Simulation summary

* Sc2RhPt (P4/mmm): LDA V/N 16.3 Å³ per atom